Computed values

When interstitial O near the interface of Al2SiO5 on GaN(0001) (1.3 Å into the amorphous Al2SiO5 from interface 2, the N face, (000-1), of GaN against Al2SiO5, bonded to 2 Al + 1 Si at charge +2, bonded to 3 Al at charge -2) is calculated with TASK (remark: one site in one model; includes a wider rearrangement of the stack; the defect moves or rebonds away from this site; its depth differs with its charge; the same calculation in HSE06 missed its lab check), the ε(0/-2) − E$_{VBM}$, GaN is 1.15 eV.
When a Ga dangling bond with three N back-bonds plus an added Cl atom near the interface between SiO$_2$ and GaN(1$\bar{1}$00) (in the GaN, 0.6 Å away from interface 1) is calculated with HISS (remark: one site in one model; a metastable level in HSE06; a lower structure may be missing; the passivant also bonds to other atoms; its depth differs with its charge; the same calculation in HSE06 missed its lab check), the ε(+2/+1) − E$_{VBM}$, GaN is 0.64 eV.
We ran TASK on Ga vacancy near the interface of coherently strained Al$_{0.25}$Ga$_{0.75}$N on GaN(0001) (4.2 Å into the Al0.25Ga0.75N from interface 1, the Ga face, (0001), of GaN against Al0.25Ga0.75N) (remark: one site in one model; the defect moves or rebonds away from this site; the same calculation in HSE06 missed its lab check) and found that its ε(+3/0) − E$_{VBM}$, GaN is 0.08 eV.
We ran TASK on an O vacancy with 2 N in place of 2 O beside it near the interface of Al2O3 on GaN(0001) (interface 1, GaN (0001) (Ga face)/amorphous Al$_2$O$_3$, d = 0.8 Å into the Al$_2$O$_3$) (remark: one site in one model; one charge is only metastable; the defect moves or rebonds away from this site; includes a wider rearrangement of the stack; its depth differs with its charge; the same calculation in HSE06 missed its lab check) and found that its ε(0/-1) − E$_{VBM}$, GaN is 5.39 eV and its ε(0/-2) − E$_{VBM}$, GaN is 3.68 eV.
We ran HSE06 hybrid DFT on nitrogen vacancy (V_N) in the vicinity of the Si$_3$N$_4$/GaN(1$\bar{1}$00) interface (1.6 Å from the interface 2 plane, in GaN, coordinated to 4 Ga) (remark: one site in one model; not converged with the cell's size; this method missed its lab check) and found that its ε(+3/+1) − E$_{VBM}$, GaN is 0.78 eV, its thermodynamic transition level (+3/+1), energy below the conduction band edge of GaN is 2.43 eV, its ε(+3/+1) − E$_{VBM}$, a-Si$_3$N$_4$ is -0.22 eV and its (+3/+1) charge transition level below the CBM of amorphous Si$_3$N$_4$ is 4.67 eV.